A H interstitial in zinc-blende gallium(III) arsenide (charge -1, C3v symmetry) was studied in RPBE at r2SCAN's lattice, where its H–Ga bond length at the defect (64-site supercell, single k-point) equals 1.671 Å.
Within HSE06 at r2SCAN's lattice, a H interstitial in zinc-blende gallium(III) phosphide (space group F-43m, no. 216) (charge -1, C3v symmetry) is found to have a H–Ga bond length at the defect (64-site supercell, single k-point) of 1.724 Å.